Relaxed structures from a DFT study of Rh on In's site in InP (F-43m)

They can include metastable forms and reference structures, such as a clean host or a free molecule. Learned potentials proposed many of the starting structures, and made any amorphous part.

A periodic cell (In107P108Rh, net moment 2 μB), relaxed in HSE06:
216
Lattice="0 0 17.7201 0 17.7203 0 -17.7203 0 0" pbc="T T T"
In -14.854 2.886 0.012
In -8.861 2.947 0.001
In -11.839 5.88 0.004
In -0.005 5.907 0.004
In -14.767 8.859 0.001
In -8.858 8.863 0
In -2.953 8.86 -0.001
In -17.716 11.81 0
In -11.823 11.825 0
In -5.876 11.846 -0.001
In -8.86 14.773 0
In -11.828 17.714 0.006
P -1.261 16.401 1.334
P -16.416 1.34 1.424
P -10.343 1.473 1.474
P -4.412 1.483 1.464
P -13.338 4.386 1.469
P -7.381 4.425 1.474
P -1.478 4.43 1.478
P -16.244 7.383 1.477
P -10.345 7.371 1.47
P -4.431 7.384 1.475
P -13.287 10.335 1.475
P -1.475 10.336 1.475
P -7.368 10.356 1.467
P -16.235 13.279 1.477
P -10.339 13.297 1.475
P -4.369 13.348 1.454
P -13.312 16.243 1.476
P -7.377 16.249 1.472
In -14.811 0.002 2.931
In -8.86 0 2.948
In -2.869 0.03 2.889
In -11.825 2.947 2.95
In -0.004 2.944 2.945
In -5.896 2.951 2.947
In -8.859 5.903 2.949
In -5.904 8.868 2.948
In -8.854 11.823 2.947
In -2.942 11.831 2.942
In -17.685 14.807 2.916
In -11.824 14.772 2.948
In -5.882 14.782 2.939
In -14.77 5.902 2.952
In -2.955 5.907 2.951
In -11.808 8.858 2.951
In 0.001 8.86 2.952
In -14.76 11.808 2.956
P -13.312 1.471 4.413
P -7.378 1.476 4.421
P -1.469 1.488 4.444
P -16.244 4.423 4.424
P -10.341 4.426 4.423
P -4.431 4.432 4.43
P -13.289 7.38 4.426
P -7.383 7.387 4.424
P -1.477 7.384 4.428
P -16.242 10.336 4.429
P -10.33 10.34 4.424
P -4.422 10.351 4.418
P -13.287 13.289 4.431
P -7.367 13.304 4.416
P -1.461 13.326 4.395
P -16.235 16.243 4.446
P -10.339 16.245 4.423
P -4.373 16.266 4.377
In -17.717 0.001 5.912
In -11.824 0 5.894
In -5.878 0.002 5.877
In -8.86 2.95 5.902
In -14.767 2.952 5.905
In -2.958 2.959 5.912
In -11.813 5.904 5.906
In -5.908 5.91 5.904
In -0.002 5.903 5.902
In -14.766 8.858 5.907
In -8.858 8.862 5.904
In -2.951 8.868 5.9
In -17.716 11.832 5.888
In -11.807 11.814 5.906
In -5.902 11.821 5.899
In -14.759 14.763 5.914
In -8.853 14.773 5.897
In -2.942 14.778 5.891
P -16.241 1.479 7.387
P -10.341 1.473 7.377
P -4.431 1.477 7.383
P -13.29 4.427 7.384
P -7.386 4.43 7.38
P -1.477 4.432 7.386
P -16.244 7.38 7.382
P -10.336 7.384 7.381
P -4.429 7.389 7.379
P -13.287 10.337 7.382
P -7.379 10.342 7.378
P -1.471 10.349 7.371
P -16.242 13.29 7.385
P -10.329 13.295 7.379
P -4.423 13.301 7.37
P -13.286 16.245 7.386
P -1.476 16.245 7.385
P -7.369 16.252 7.366
In -14.767 -0.001 8.862
In -8.858 0 8.857
In -2.953 0.001 8.861
In -11.814 2.949 8.863
In -5.912 2.952 8.861
In -0.001 2.953 8.862
In -14.769 5.903 8.863
In -8.862 5.906 8.861
In -2.955 5.91 8.86
In -11.813 8.859 8.861
In -5.906 8.863 8.858
In -0.002 8.863 8.856
In -14.766 11.812 8.862
In -8.857 11.816 8.858
In -2.951 11.82 8.853
In -11.807 14.769 8.862
In -5.904 14.773 8.853
In 0.001 14.767 8.86
P -13.294 1.474 10.344
P -7.384 1.474 10.344
P -1.479 1.478 10.337
P -16.245 4.426 10.343
P -10.338 4.427 10.339
P -4.433 4.431 10.336
P -13.291 7.381 10.339
P -7.384 7.385 10.335
P -1.474 7.381 10.34
P -16.244 10.337 10.34
P -10.336 10.338 10.336
P -4.428 10.342 10.332
P -13.288 13.292 10.338
P -7.382 13.296 10.333
P -1.477 13.292 10.337
P -16.243 16.243 10.337
P -10.343 16.25 10.348
P -4.431 16.246 10.337
In -5.897 0.002 11.824
In -14.774 2.946 11.824
In -8.867 2.948 11.821
In -2.956 2.954 11.815
In -11.817 5.902 11.818
In -5.911 5.906 11.815
In -0.003 5.896 11.824
In -14.769 8.856 11.818
In -8.862 8.86 11.815
In -2.954 8.861 11.812
In -11.812 11.814 11.816
In -5.907 11.816 11.811
In -0.002 11.817 11.817
In -14.768 14.767 11.816
In -8.858 14.771 11.817
In -2.954 14.77 11.813
In -11.836 17.717 11.838
In -0.004 17.717 11.812
P -16.259 1.471 13.3
P -10.348 1.473 13.302
P -4.413 1.475 13.305
P -13.296 4.424 13.296
P -7.386 4.426 13.294
P -1.479 4.413 13.307
P -16.245 7.377 13.295
P -10.338 7.381 13.293
P -4.432 7.385 13.29
P -13.29 10.335 13.293
P -7.385 10.34 13.29
P -1.476 10.336 13.29
P -16.242 13.295 13.295
P -10.339 13.296 13.294
P -4.43 13.292 13.289
P -13.332 16.249 13.328
P -7.38 16.246 13.296
P -1.477 16.243 13.289
In -8.861 0 14.773
In -2.906 0.02 14.792
In -11.838 2.94 14.781
In -0.021 2.917 14.8
In -5.9 2.952 14.768
In -14.775 5.895 14.775
In -8.867 5.9 14.773
In -2.956 5.905 14.767
In -11.814 8.857 14.772
In -5.911 8.86 14.769
In -0.001 8.859 14.768
In -14.766 11.815 14.768
In -8.859 11.818 14.771
In -2.956 11.813 14.764
In -17.718 14.778 14.773
In -11.823 14.769 14.772
In -5.894 14.774 14.77
In -14.848 17.704 14.825
P -7.38 1.476 16.244
P -16.261 4.418 16.249
P -10.349 4.418 16.247
P -4.413 4.416 16.246
P -13.295 7.375 16.246
P -7.383 7.377 16.246
P -1.479 7.383 16.243
P -16.241 10.334 16.242
P -10.34 10.342 16.247
P -4.43 10.339 16.244
P -13.309 13.306 16.248
P -7.377 13.299 16.244
P -1.465 13.283 16.234
P -10.343 16.246 16.246
P -4.411 16.259 16.238
P -13.325 1.459 16.258
P -1.371 1.364 16.357
P -16.405 16.3 16.371
Rh -17.688 0.016 17.703
In -5.895 0.003 17.718
In -2.908 2.926 17.7
In -5.897 5.896 17.718
In -14.81 14.791 17.712
In -2.863 14.84 17.692

A periodic cell (In107P108Rh, charge +1, net moment 1 μB), relaxed in HSE06:
216
Lattice="0 0 17.7201 0 17.7203 0 -17.7203 0 0" pbc="T T T"
In -11.813 0 0.002
In -5.896 0.011 0.012
In -2.965 2.941 0.013
In -11.818 5.91 0.001
In -0.002 5.903 -0.001
In -14.771 8.863 0.004
In -8.863 8.865 0.001
In -2.953 8.86 0.002
In -11.816 11.818 0.004
In -0.006 11.822 0.01
In -14.775 14.773 0.01
In -8.857 14.769 -0.001
In -0.055 0.03 0.056
In -2.983 14.823 0.056
P -16.24 1.467 1.486
P -10.338 1.479 1.475
P -13.294 4.426 1.48
P -7.375 4.422 1.469
P -1.492 4.423 1.476
P -16.249 7.377 1.479
P -10.336 7.383 1.479
P -4.432 7.384 1.475
P -13.299 10.346 1.482
P -7.379 10.341 1.48
P -1.475 10.334 1.478
P -16.27 13.317 1.488
P -10.331 13.296 1.479
P -4.421 13.287 1.486
P -13.287 16.243 1.478
P -7.377 16.259 1.476
P -4.338 1.383 1.572
P -1.614 16.382 1.695
Rh -2.979 0.028 2.925
In -5.896 2.943 2.943
In -0.055 2.898 2.924
In -5.852 14.823 2.923
In -8.867 0.002 2.951
In -11.813 2.952 2.953
In -14.792 5.881 2.952
In -8.855 5.902 2.952
In -2.956 5.913 2.951
In -11.816 8.863 2.954
In -5.905 8.86 2.953
In 0 8.858 2.955
In -14.779 11.826 2.959
In -8.834 11.839 2.952
In -2.946 11.803 2.96
In -11.811 14.767 2.955
In -0.016 14.785 2.994
In -14.756 17.713 2.961
P -1.615 1.258 4.291
P -4.214 16.385 4.289
P -13.287 1.475 4.431
P -7.377 1.478 4.415
P -16.292 4.379 4.42
P -10.333 4.427 4.427
P -4.431 4.423 4.415
P -13.302 7.368 4.423
P -7.38 7.38 4.427
P -1.478 7.382 4.429
P -16.241 10.332 4.431
P -10.321 10.348 4.423
P -4.428 10.334 4.431
P -13.285 13.288 4.431
P -7.333 13.339 4.42
P -1.467 13.273 4.439
P -16.224 16.234 4.44
P -10.335 16.245 4.429
In -11.811 -0.002 5.907
In -5.852 0.031 5.851
In -14.775 2.944 5.901
In -2.983 2.898 5.851
In -8.857 2.955 5.906
In -11.815 5.903 5.903
In -5.907 5.904 5.905
In -0.008 5.895 5.899
In -14.765 8.852 5.906
In -8.855 8.862 5.903
In -2.951 8.858 5.907
In -17.707 11.799 5.92
In -11.805 11.812 5.907
In -5.896 11.823 5.901
In -14.752 14.754 5.92
In -8.848 14.775 5.899
In -2.913 14.787 5.887
In -0.017 17.68 5.889
P -1.487 4.379 7.335
P -7.333 16.254 7.334
P -16.27 1.466 7.357
P -10.331 1.475 7.378
P -4.421 1.468 7.386
P -13.298 4.423 7.376
P -7.381 4.428 7.381
P -16.25 7.372 7.377
P -10.336 7.384 7.377
P -4.427 7.378 7.378
P -13.287 10.334 7.381
P -7.375 10.345 7.375
P -1.476 10.332 7.386
P -16.236 13.284 7.39
P -10.325 13.297 7.377
P -4.419 13.319 7.355
P -13.285 16.243 7.386
P -1.467 16.235 7.401
In -8.834 0.002 8.835
In -2.955 5.881 8.835
In -2.948 11.827 8.847
In -14.78 17.715 8.848
In -11.816 2.949 8.856
In -0.006 2.943 8.852
In -5.909 2.956 8.86
In -14.769 5.902 8.858
In -8.861 5.909 8.858
In -11.811 8.859 8.86
In -5.902 8.863 8.856
In 0 8.852 8.862
In -14.76 11.807 8.867
In -8.855 11.816 8.858
In -17.707 14.754 8.875
In -11.805 14.767 8.862
In -5.896 14.774 8.851
In -2.946 17.714 8.871
P -13.3 1.472 10.328
P -7.379 1.474 10.333
P -1.476 1.475 10.34
P -16.252 4.423 10.329
P -10.34 4.429 10.332
P -4.427 4.426 10.333
P -13.293 7.382 10.334
P -7.382 7.387 10.332
P -1.483 7.368 10.325
P -16.246 10.334 10.34
P -10.335 10.34 10.334
P -4.424 10.347 10.327
P -13.287 13.293 10.34
P -7.375 13.299 10.329
P -1.476 13.288 10.342
P -16.241 16.243 10.342
P -4.428 16.243 10.34
P -10.321 16.251 10.326
In -11.816 0 11.811
In -5.905 0 11.814
In -14.771 2.949 11.811
In -8.863 2.953 11.809
In -2.953 2.952 11.814
In -11.815 5.907 11.812
In -5.905 5.91 11.809
In -0.004 5.902 11.812
In -14.767 8.858 11.815
In -8.86 8.863 11.811
In -2.953 8.863 11.81
In -11.811 11.814 11.815
In -5.902 11.818 11.811
In 0 11.812 11.822
In -14.765 14.768 11.822
In -8.855 14.771 11.812
In -2.951 14.767 11.816
In 0 17.719 11.816
P -16.249 1.474 13.297
P -10.336 1.475 13.291
P -4.432 1.479 13.29
P -13.296 4.429 13.287
P -7.385 4.433 13.284
P -1.48 4.427 13.294
P -16.25 7.383 13.29
P -10.339 7.386 13.288
P -4.428 7.383 13.291
P -13.293 10.34 13.292
P -7.382 10.342 13.287
P -1.483 10.348 13.306
P -16.25 13.297 13.302
P -10.336 13.297 13.29
P -4.427 13.296 13.296
P -7.38 16.247 13.294
P -1.478 16.245 13.292
P -13.302 16.251 13.306
In -14.792 0.002 14.793
In -8.855 0.002 14.772
In -2.956 0.002 14.761
In -11.818 2.953 14.764
In -5.911 2.957 14.762
In -0.002 2.954 14.771
In -14.769 5.908 14.765
In -8.863 5.91 14.764
In -2.955 5.901 14.773
In -11.815 8.862 14.767
In -5.905 8.865 14.764
In -0.004 8.861 14.771
In -14.769 11.816 14.772
In -8.861 11.816 14.765
In -2.955 11.839 14.793
In -11.815 14.771 14.771
In -5.907 14.769 14.77
In -0.008 14.775 14.779
P -13.294 1.474 16.248
P -16.247 4.428 16.246
P -10.343 4.433 16.241
P -13.296 7.387 16.245
P -7.386 7.39 16.241
P -1.48 7.38 16.247
P -10.34 10.342 16.245
P -4.427 10.341 16.248
P -7.381 13.293 16.246
P -10.333 16.247 16.247
P -7.374 1.485 16.253
P -1.492 1.477 16.251
P -4.438 4.42 16.254
P -16.252 10.344 16.251
P -13.297 13.298 16.251
P -1.487 13.339 16.294
P -16.292 16.254 16.294
P -4.431 16.259 16.251
In -14.767 2.956 17.717
In -8.866 2.958 17.716
In -5.911 5.913 17.716
In -5.909 11.814 17.718

A periodic cell (In107P108Rh, charge +2), relaxed in HSE06:
216
Lattice="0 0 17.7201 0 17.7203 0 -17.7203 0 0" pbc="T T T"
In -11.795 0 0
In -5.928 0 0
In -2.928 2.928 0.046
In -8.86 2.954 0
In -5.888 5.888 0.003
In 0 5.928 0
In -14.766 8.861 0
In -2.954 8.86 0
In -11.831 11.832 0.003
In 0 11.795 0
In -14.792 14.793 0.038
In -8.861 14.766 0
Rh -17.712 17.712 0.009
P -16.405 1.327 1.315
P -1.328 16.404 1.316
P -10.334 1.478 1.477
P -4.439 1.471 1.473
P -13.326 4.395 1.474
P -7.382 4.428 1.474
P -1.471 4.439 1.473
P -16.243 7.388 1.477
P -10.347 7.374 1.472
P -4.428 7.382 1.474
P -13.293 10.34 1.474
P -7.374 10.347 1.472
P -1.478 10.334 1.477
P -16.25 13.285 1.471
P -10.34 13.293 1.474
P -4.396 13.326 1.474
P -13.285 16.25 1.471
P -7.388 16.243 1.477
In -2.935 0.042 2.933
In -11.816 2.948 2.948
In -0.042 2.935 2.933
In -14.772 5.906 2.948
In -2.948 11.816 2.948
In -17.683 14.792 2.928
In -5.906 14.772 2.948
In -14.792 17.683 2.928
In -8.861 0 2.954
In -5.917 2.964 2.963
In -8.862 5.907 2.952
In -2.964 5.917 2.963
In -11.814 8.86 2.951
In -5.907 8.862 2.952
In 0 8.861 2.954
In -14.759 11.808 2.961
In -8.86 11.814 2.952
In -11.808 14.759 2.961
P -13.328 1.474 4.392
P -7.382 1.474 4.428
P -1.472 1.472 4.437
P -16.246 4.395 4.394
P -10.343 4.425 4.425
P -4.431 4.431 4.431
P -13.295 7.379 4.425
P -7.384 7.384 4.427
P -1.474 7.382 4.428
P -16.246 10.34 4.427
P -10.337 10.337 4.427
P -4.425 10.343 4.425
P -13.29 13.29 4.43
P -7.379 13.295 4.425
P -1.474 13.328 4.392
P -16.25 16.25 4.435
P -10.34 16.246 4.427
P -4.396 16.246 4.395
In -5.891 0.005 5.891
In 0 0 5.925
In -14.772 2.948 5.904
In -8.863 2.952 5.907
In -2.963 2.963 5.915
In -11.815 5.906 5.905
In -5.911 5.911 5.911
In -0.005 5.891 5.891
In -14.769 8.86 5.906
In -8.861 8.861 5.907
In -2.952 8.863 5.907
In -17.717 11.831 5.889
In -11.811 11.811 5.91
In -5.906 11.815 5.905
In -14.759 14.759 5.913
In -8.86 14.769 5.906
In -2.948 14.772 5.904
In -11.831 17.718 5.889
P -16.243 1.478 7.386
P -10.348 1.47 7.373
P -4.428 1.474 7.382
P -13.295 4.425 7.377
P -7.384 4.427 7.384
P -1.474 4.428 7.382
P -16.248 7.374 7.373
P -10.338 7.382 7.382
P -4.426 7.384 7.384
P -13.293 10.337 7.383
P -7.382 10.338 7.382
P -1.47 10.348 7.373
P -16.246 13.294 7.38
P -10.337 13.293 7.383
P -4.425 13.295 7.377
P -13.293 16.246 7.38
P -7.374 16.248 7.373
P -1.478 16.243 7.386
In -14.766 0 8.859
In -8.86 0.002 8.861
In -2.954 0 8.86
In -11.813 2.952 8.857
In -5.907 2.952 8.863
In 0 2.954 8.86
In -14.769 5.907 8.858
In -8.86 5.908 8.86
In -2.952 5.907 8.863
In -11.813 8.861 8.859
In -5.908 8.86 8.86
In -0.002 8.86 8.86
In -14.769 11.814 8.86
In -8.861 11.813 8.859
In -2.952 11.813 8.857
In -11.814 14.769 8.861
In -5.907 14.769 8.858
In 0 14.766 8.859
P -13.293 1.474 10.338
P -7.372 1.47 10.348
P -1.478 1.478 10.333
P -16.246 4.428 10.338
P -10.336 4.427 10.336
P -4.424 4.424 10.344
P -13.293 7.384 10.336
P -7.382 7.382 10.338
P -1.47 7.372 10.348
P -16.248 10.348 10.346
P -10.338 10.338 10.338
P -4.427 10.336 10.336
P -13.295 13.295 10.341
P -7.384 13.293 10.336
P -1.474 13.293 10.338
P -16.243 16.243 10.332
P -10.348 16.248 10.346
P -4.428 16.246 10.338
In -11.829 0.005 11.829
In 0 0 11.792
In -2.947 2.947 11.818
In -14.757 2.964 11.803
In -8.857 2.952 11.813
In -17.717 5.888 11.832
In -11.809 5.911 11.809
In -5.905 5.905 11.815
In -14.769 8.862 11.813
In -8.86 8.86 11.813
In -2.952 8.857 11.813
In -11.815 11.815 11.814
In -5.911 11.809 11.809
In -0.005 11.83 11.829
In -14.772 14.772 11.814
In -8.862 14.769 11.813
In -2.964 14.757 11.803
In -5.888 17.717 11.832
P -16.247 1.471 13.281
P -10.338 1.474 13.292
P -4.389 1.471 13.331
P -13.29 4.431 13.289
P -7.376 4.424 13.296
P -1.471 4.389 13.331
P -16.246 7.382 13.292
P -10.336 7.384 13.294
P -4.424 7.376 13.296
P -13.295 10.343 13.295
P -7.384 10.336 13.294
P -1.474 10.339 13.292
P -16.246 13.326 13.325
P -10.343 13.295 13.295
P -4.431 13.29 13.289
P -13.326 16.246 13.325
P -7.382 16.246 13.292
P -1.471 16.247 13.281
In -14.787 0.042 14.785
In -8.86 0 14.766
In -17.674 2.928 14.792
In -5.902 2.947 14.773
In -11.805 2.963 14.757
In -14.757 5.917 14.756
In -8.857 5.907 14.768
In -2.947 5.902 14.773
In -11.813 8.863 14.768
In -5.907 8.857 14.768
In 0 8.86 14.766
In -14.772 11.816 14.772
In -8.863 11.813 14.768
In -2.963 11.805 14.757
In -11.816 14.772 14.772
In -5.917 14.757 14.756
In -0.042 14.787 14.785
In -2.928 17.674 14.792
P -13.283 1.472 16.248
P -7.387 1.478 16.242
P -16.247 4.439 16.249
P -10.338 4.428 16.246
P -4.389 4.389 16.249
P -13.293 7.382 16.246
P -7.372 7.372 16.25
P -1.478 7.387 16.242
P -16.243 10.334 16.242
P -10.348 10.348 16.25
P -4.428 10.339 16.246
P -13.328 13.328 16.247
P -7.382 13.293 16.246
P -1.472 13.283 16.248
P -10.334 16.243 16.242
P -4.439 16.247 16.249
P -1.304 1.305 16.416
P -16.405 16.406 16.393
In -14.787 2.935 17.678
In -11.829 5.891 17.715
In -8.86 8.86 17.718
In -5.891 11.829 17.715
In -2.935 14.787 17.678

A periodic cell (In107P108Rh, charge +2), relaxed in HSE06:
216
Lattice="0 0 17.7201 0 17.7203 0 -17.7203 0 0" pbc="T T T"
In -11.814 0 -0.001
In -0.02 0.042 0.018
In -8.855 2.947 0.006
In -2.907 2.928 0.025
In -11.81 5.907 0.001
In -5.9 5.902 0.006
In -14.766 8.863 0.001
In -8.86 8.857 0.001
In -2.953 8.86 -0.001
In -11.816 11.813 0.001
In -0.005 11.816 0.005
In -14.769 14.772 0.005
In -2.995 14.787 0.019
In -5.881 17.674 0.025
P -16.236 1.472 1.481
P -10.34 1.478 1.475
P -13.292 4.428 1.479
P -7.342 4.389 1.482
P -1.48 4.439 1.482
P -16.246 7.382 1.479
P -10.325 7.372 1.483
P -4.431 7.387 1.475
P -13.301 10.348 1.483
P -7.381 10.339 1.479
P -1.476 10.334 1.476
P -16.282 13.328 1.48
P -10.336 13.293 1.479
P -4.425 13.283 1.481
P -13.287 16.243 1.476
P -7.393 16.247 1.482
P -4.257 1.304 1.649
P -1.638 16.405 1.626
In -0.02 2.935 2.911
In -14.783 5.891 2.948
In -8.845 11.829 2.948
In -5.888 14.787 2.911
In -14.748 0 2.953
In -8.881 0 2.953
In -5.881 2.928 2.999
In -11.814 2.954 2.953
In -8.841 5.888 2.956
In -2.953 5.928 2.953
In -11.813 8.86 2.951
In -5.907 8.86 2.953
In 0.001 8.861 2.954
In -14.785 11.832 2.956
In -2.953 11.795 2.953
In -11.815 14.766 2.954
In -0.025 14.792 2.991
Rh -2.945 17.711 2.962
P -1.638 1.327 4.268
P -4.281 16.404 4.269
P -13.287 1.478 4.431
P -7.393 1.471 4.426
P -16.279 4.395 4.427
P -10.336 4.428 4.427
P -4.425 4.439 4.426
P -13.301 7.374 4.425
P -7.381 7.382 4.427
P -1.476 7.388 4.431
P -16.247 10.34 4.427
P -10.327 10.348 4.425
P -4.431 10.334 4.431
P -13.293 13.293 4.427
P -7.349 13.326 4.427
P -1.483 13.285 4.424
P -16.238 16.25 4.424
P -10.341 16.243 4.431
In -11.815 0 5.907
In -5.888 0.042 5.887
In -14.769 2.948 5.901
In -2.995 2.935 5.886
In -8.87 2.964 5.916
In -11.816 5.907 5.905
In -5.918 5.917 5.916
In -0.005 5.906 5.901
In -14.768 8.86 5.905
In -8.86 8.862 5.905
In -2.953 8.861 5.907
In -17.712 11.808 5.915
In -11.813 11.814 5.905
In -5.901 11.816 5.901
In -14.761 14.759 5.915
In -8.86 14.772 5.901
In -2.916 14.792 5.881
In -0.025 17.683 5.881
P -16.282 1.474 7.345
P -1.479 4.395 7.347
P -4.427 13.328 7.345
P -7.349 16.246 7.348
P -10.336 1.474 7.381
P -4.425 1.472 7.391
P -13.296 4.425 7.378
P -7.384 4.431 7.384
P -16.249 7.379 7.378
P -10.337 7.384 7.38
P -4.427 7.382 7.381
P -13.29 10.337 7.38
P -7.378 10.343 7.378
P -1.479 10.34 7.38
P -16.244 13.291 7.383
P -10.332 13.295 7.378
P -13.293 16.246 7.38
P -1.483 16.25 7.388
In -8.845 0.005 8.844
In -2.958 5.891 8.844
In -2.95 11.832 8.842
In -14.785 17.718 8.842
In -2.953 0 8.878
In -0.005 2.948 8.857
In -11.816 2.952 8.861
In -5.917 2.963 8.868
In -14.768 5.907 8.859
In -8.865 5.911 8.864
In -11.814 8.861 8.86
In -5.906 8.863 8.86
In -0.002 8.86 8.859
In -14.764 11.811 8.863
In -8.86 11.815 8.859
In -17.712 14.759 8.866
In -11.813 14.769 8.859
In -5.901 14.772 8.858
P -13.301 1.47 10.326
P -7.381 1.474 10.335
P -1.476 1.478 10.339
P -16.249 4.425 10.33
P -10.337 4.427 10.338
P -4.427 4.428 10.335
P -13.292 7.382 10.335
P -7.38 7.384 10.338
P -1.481 7.374 10.326
P -16.247 10.337 10.336
P -10.336 10.338 10.335
P -4.424 10.348 10.326
P -13.29 13.293 10.337
P -7.378 13.295 10.331
P -1.479 13.294 10.333
P -16.247 16.246 10.333
P -10.327 16.248 10.326
P -4.431 16.243 10.339
In -11.813 0.002 11.814
In -5.907 0 11.813
In 0.001 0 11.812
In -14.766 2.952 11.81
In -8.86 2.952 11.817
In -2.953 2.954 11.813
In -11.813 5.908 11.813
In -5.905 5.907 11.817
In -0.002 5.907 11.811
In -14.767 8.861 11.813
In -8.861 8.86 11.813
In -2.955 8.86 11.814
In -11.814 11.813 11.813
In -5.906 11.813 11.811
In -0.002 11.814 11.814
In -14.768 14.769 11.814
In -8.86 14.769 11.811
In -2.953 14.766 11.812
P -16.246 1.474 13.291
P -10.325 1.47 13.301
P -4.431 1.478 13.286
P -13.289 4.427 13.29
P -7.377 4.424 13.297
P -1.479 4.428 13.291
P -16.247 7.384 13.289
P -10.335 7.382 13.292
P -4.424 7.372 13.301
P -13.292 10.338 13.291
P -7.38 10.336 13.29
P -1.481 10.348 13.299
P -16.249 13.295 13.294
P -10.337 13.293 13.289
P -4.427 13.293 13.291
P -13.301 16.248 13.299
P -7.381 16.246 13.291
P -1.476 16.243 13.286
In -2.953 0 14.746
In -14.783 0.005 14.782
In -5.9 2.947 14.771
In -17.71 2.964 14.757
In -11.81 2.952 14.767
In -14.762 5.911 14.762
In -8.859 5.905 14.768
In -2.95 5.888 14.785
In -11.813 8.86 14.766
In -5.905 8.857 14.767
In -0.002 8.862 14.766
In -14.768 11.815 14.767
In -8.865 11.809 14.762
In -2.958 11.83 14.782
In -11.816 14.769 14.766
In -5.918 14.757 14.757
In -0.005 14.772 14.767
In -8.841 17.717 14.785
P -13.292 1.474 16.245
P -1.48 1.471 16.234
P -16.243 4.431 16.243
P -10.329 4.424 16.249
P -13.289 7.384 16.247
P -7.377 7.376 16.249
P -1.479 7.382 16.245
P -16.249 10.343 16.248
P -10.337 10.336 16.247
P -4.427 10.339 16.245
P -13.296 13.295 16.248
P -7.384 13.29 16.243
P -10.336 16.246 16.245
P -4.425 16.247 16.234
P -7.342 1.471 16.284
P -4.424 4.389 16.284
P -1.479 13.326 16.278
P -16.279 16.247 16.278
In -14.758 2.963 17.71
In -17.71 5.917 17.709
In -5.917 11.805 17.71
In -8.87 14.757 17.709
